Simulation summary

rhombohedral Bi2Te3 (R-3m), sheet, 1 layer by LDA → electron affinity χ 4.46 eV [observed: Bi2Te3 (R-3m): electron affinity = 5.2 eV]
rock-salt SrS, (001)-oriented surface, 17.7 Å film by PBEsol → electron affinity χ 2.32 eV
alpha-quartz GeO2 (P3121), (0001) surface, 7.7 Å film by PBE+D3(BJ) → electron affinity χ 5.70 eV
ordered GeS0.5Se0.5, free-standing 2D crystal by rev-vdW-DF2 (remark: doubtful: the k-points may have missed a band edge, or a crossing of bands) → electron affinity χ 3.43 eV
InGaSe2 (R3m), sheet, 1 layer by revPBE+D3(BJ) (remark: doubtful) → electron affinity χ 4.02 eV
GaSb, (10-10) film, about 11 Å thick by HSE06@PBE → electron affinity χ 3.80 eV
β-GaSe, free-standing 2D crystal, 3 layers by SCAN → electron affinity χ 3.88 eV [observed: GaSe (phase not stated): electron affinity = 3.35 eV]
BiSbTe3, free-standing 2D crystal, under +0.8% of biaxial strain in its plane by r2SCAN+D3(BJ) (remark: doubtful) → electron affinity χ 4.36 eV